Simulation summary

[rVV10] ordered HfSe1.5S0.5 (space group P-3m1, #164): cell volume per atom = 25.1 Å3/atom